A Si-on-C antisite next to Si-site vanadium in 4H-silicon carbide (4H polytype, charge -1, spin 1, on the quasi-cubic site of C and the quasi-cubic site of Si, about C3v symmetry, nucleus: Si with 4 C at 1.83 to 1.94 Å and 1 V at 2.64 Å, 2.64 Å from the atom with the most spin, mean of 3 alike) was studied in DD-PBE0 on HSE06 geometries (remark: the isotropic part lacks core polarization), where its isotropic HFCC of ²⁹Si equals -9.55 MHz and its anisotropic part b of the silicon-29 hyperfine interaction (where A∥ = a + 2b) equals -0.37 MHz.